{"compound": "ordered inverse spinel SnZn2O4", "space_group": "P4_122", "system": "rhenium at the tin position", "method": "DFT-HSE06", "luminescence band width at room temperature for capture of a hole by the defect with charge +1 [eV]": 0.63}
{"compound": "InAl₃As₄", "space_group": "P4̄3m", "system": "Li_Al, atomically ordered alloy", "method": "DFT-HSE06", "remark": "may be too deep; not converged with the cell's size", "emission FWHM at room temperature for electron capture in charge state -1 [eV]": 0.32}